Computed values

Calculations on a Cu_{Ge} center in diamond-cubic Ge (at the measured lattice, charge -2, spin 1/2, about Cs symmetry, nucleus: Cu with 4 Ge at 2.30 to 2.35 Å, part of the defect, 2.35 Å from the atom with the most spin) with r2SCAN on HSE06 geometries (remark: not checked against measurements; probably depends on the cell's size; sensitive to the k-mesh) yield a ⁶³Cu quadrupole coupling constant CQ of -32.1 MHz.
With HSE06, we obtain for the Cu_{i}-C_{O} complex in m-HfO2 (charge 0, spin 1/2, on the O site with 4 Hf at a mean 2.20 Å, about C1 symmetry, nucleus: Cu with 1 C at 1.87 Å, 2 O at 1.91 to 1.98 Å and 3 Hf at 2.59 to 2.72 Å, part of the defect, 1.87 Å from the atom with the most spin) (remark: not checked against measurements; the sign means little, as η is near 1) a ⁶³Cu quadrupole coupling constant CQ of 49.1 MHz and an asymmetry parameter of the electric-field-gradient (EFG) tensor of 0.93.
With DD-PBE0 on HSE06 geometries, we obtain for the N_{O}-Cu_{Zn} complex in wurtzite ZnO (charge +3, spin 1/2, about Cs symmetry, nucleus: Cu with 2 O at 1.81 Å and 1 N at 1.88 Å, part of the defect, 1.88 Å from the atom with the most spin) (remark: not checked against measurements; may be spin-contaminated) a ⁶³Cu quadrupole coupling constant CQ of -67.5 MHz.